Computed values

rev-vdW-DF2 run on Q³ α-cristobalite SiO2(101) surface (4.9 SiOH nm⁻²), band of the O-H stretch of OH bonded to Si (the higher in wavenumber of 2 such; one mode per cell) at the reacting site after the step O-HfCl3* + Me2NNH2 → O-HfCl2(NHNMe2)* + HCl (earlier: HfCl4 binds at O-H and loses Cl as HCl), lateral cell size 1.6 nm² (remark: the product may have lower forms) finished: mean length of the stretching bonds = 0.970 Å
r2SCAN+rVV10 run on m-HfO2(-111) surface without adsorbates, band of the Hf-F stretch of F bonded to Hf and Mo (mixed with the Mo-F stretch of F bonded to Hf and Mo; the 2nd highest in wavenumber of 3 such; one mode per cell) at the reacting site after the step MoF6 → MoF5* + F*, lateral cell size 1.3 nm² (remark: other bonds also changed, which the equation doesn't show; the product may have lower forms) finished: mean length of the stretching bonds = 2.105 Å, Cartesian force constant between the bond's two atoms (along the bond) = 6.2 eV/Å², share of the named motion in the band = 24 %
rev-vdW-DF2 run on bare Ru(0001) surface, band of the antisymmetric N-C stretch of CH3 bonded to N (mixed with the rock of CH3 bonded to N; one mode per cell) at the reacting site after the step SiMe3* → SiMe2* + Me* (earlier: SiMe3(NMe2) dissociates at its bond to NMe2), lateral cell size 1.0 nm² (remark: the product may have lower forms) finished: mean length of the stretching bonds = 1.467 Å
rev-vdW-DF2 run on β-Si3N4(0001) surface terminated with 6.0 NH2 and 6.0 NH per nm², band of the Si-N stretch of NH2 bonded to Si (mixed with the motion of the slab's own bonds; 2 modes per cell) at the reacting site after the step N-H* + Ru(EtCp)(dmpd) → N-Ru(EtCp)* + Hdmpd (dmpd = 2,4-dimethylpentadienyl), lateral cell size 1.5 nm² (remark: the product may have lower forms) finished: mean length of the stretching bonds = 1.727 Å
rev-vdW-DF2 run on bare Si(100), with buckled dimers (p(2×2)), band of the N-C stretch of CH2 bonded to C and N (mixed with the C-C stretch of CH3 bonded to C; the lower in wavenumber of 2 such; 2 modes per cell) at the reacting site after the step Hf(NEtMe)4 → Hf(NEtMe)3* + NEtMe*, 1.2 nm² cell (remark: the product may have lower forms) finished: mean length of the stretching bonds = 1.484 Å
DFT-PBEsol run on bare Ir(111), band of the symmetric Ir-O stretch of OH bonded to two Ir (one mode per cell) at the reacting site after the step H2O → OH* + H* (H2O dissociates at a bond to H), 1.0 nm² cell (remark: the product may have lower forms) finished: mean length of the stretching bonds = 2.130 Å
DFT-PBEsol run on hydroxyl-covered (0001) face of alpha-Al2O3 with 15.3 bridged OH groups/nm², band of the antisymmetric Si-C stretch of CH3 bonded to Si (mixed with the Al-O stretch of OH bonded to two Al; 2 modes per cell) at the reacting site before the step O-SiMe3* + Al2Me6 → O-Al2Me5* + SiMe4 (earlier: SiMe3(NMe2) binds at O-H and loses NMe2 as HNMe2), lateral cell size 1.4 nm² finished: mean length of the stretching bonds = 1.885 Å
DFT-PBEsol run on amorphous InGaZnO4 with 6.9 OH per nm², band of the Al-O stretch of OH bonded to Al and In (one mode per cell) at the reacting site before the step O-AlCl2* + H2O → O-AlCl(OH)* + HCl (earlier: AlCl3 monomer binds at O-H and loses Cl as HCl), 1.2 nm² cell (remark: one small patch, and a learned potential made the glass) finished: mean length of the stretching bonds = 1.790 Å